Calculated properties

Within DFT (PBEsol), YAlO₃ crystallizing in the ilmenite structure type (stress-free) (remark: not checked against measurements; the ilmenite-type cell's phonons weren't tested) is found to have an E_rel (perovskite reference) of 888.7 meV per formula unit.
Within DFT (PBEsol), AgNbO₃ crystallizing in the ilmenite structure type (stress-free) (remark: not checked against measurements; the ilmenite-type cell's phonons weren't tested) is found to have an E_rel (perovskite reference) of -52.3 meV per formula unit.
Within HSE06 on r2SCAN+rVV10 geometries, ilmenite-type LaInO3 (stress-free) (remark: not checked against measurements; the ilmenite-type cell's phonons weren't tested) is found to have an E_rel (perovskite reference) of 479.0 meV per formula unit.
GdScO₃ crystallizing in the ilmenite structure type (stress-free) was studied in r2SCAN+rVV10 (remark: not checked against measurements; the ilmenite-type cell's phonons weren't tested), where its E_rel (perovskite reference) equals 404.4 meV per formula unit.
BaTiO₃ crystallizing in the ilmenite structure type (stress-free) was studied in DFT-LDA (remark: not checked against measurements; the ilmenite-type cell's phonons weren't tested), where its E_rel (perovskite reference) equals 748.2 meV per formula unit.
Within DFT (PBEsol), defect pyrochlore CaHfO₃ (stress-free) (remark: not checked against measurements; the defect-pyrochlore cell is probably only metastable; the defect-pyrochlore cell is partly reconstructed; the defect-pyrochlore cell's phonons weren't tested) is found to have an E_rel (perovskite reference) of 1077.5 meV per formula unit.
Within HSE06 on r2SCAN+rVV10 geometries, the 4-layer hexagonal (4H) form of BaZrO₃ (stress-free) (remark: not checked against measurements; the 4H hexagonal cell's phonons weren't tested) is found to have an E_rel (perovskite reference) of 596.0 meV per formula unit.
Within r2SCAN+rVV10, SrTiO₃ crystallizing in the ilmenite structure type (stress-free) (remark: not checked against measurements; the ilmenite-type cell's phonons weren't tested) is found to have an E_rel (perovskite reference) of 705.5 meV per formula unit.
Within DFT-LDA, defect pyrochlore SrHfO₃ (stress-free) (remark: not checked against measurements; the defect-pyrochlore cell's phonons weren't tested) is found to have an E_rel (perovskite reference) of 1646.5 meV per formula unit.
ilmenite-type LaYbO3 (stress-free) was studied in DFT (PBEsol) (remark: not checked against measurements; the ilmenite-type cell's phonons weren't tested), where its E_rel (perovskite reference) equals 326.8 meV per formula unit.
defect pyrochlore SrZrO₃ (stress-free) was studied in r2SCAN+rVV10 (remark: not checked against measurements; the defect-pyrochlore cell's phonons weren't tested), where its E_rel (perovskite reference) equals 1620.4 meV per formula unit.
Within DFT-LDA, the 4-layer hexagonal (4H) form of CaZrO₃ (stress-free) (remark: not checked against measurements; the 4H hexagonal cell's phonons weren't tested) is found to have an E_rel (perovskite reference) of 576.4 meV per formula unit.
Within r2SCAN+rVV10, defect pyrochlore CaTiO₃ (stress-free) (remark: not checked against measurements; the defect-pyrochlore cell's phonons weren't tested) is found to have an E_rel (perovskite reference) of 1991.7 meV per formula unit.
ilmenite-type SrCeO3 (stress-free) was studied in DFT-LDA (remark: not checked against measurements; the ilmenite-type cell's phonons weren't tested), where its E_rel (perovskite reference) equals 159.0 meV per formula unit.
defect-pyrochlore RbTaO3 (stress-free) was studied in DFT-LDA (remark: not checked against measurements; the defect-pyrochlore cell's phonons weren't tested), where its E_rel (perovskite reference) equals 77.0 meV per formula unit.
Within DFT (PBEsol), defect-pyrochlore SrGeO3 (stress-free) (remark: not checked against measurements; the defect-pyrochlore cell's phonons weren't tested) is found to have an E_rel (perovskite reference) of 1348.4 meV per formula unit.
defect pyrochlore PbZrO₃ (stress-free) was studied in HSE06 on r2SCAN+rVV10 geometries (remark: not checked against measurements; the defect-pyrochlore cell's phonons weren't tested), where its E_rel (perovskite reference) equals 424.8 meV per formula unit.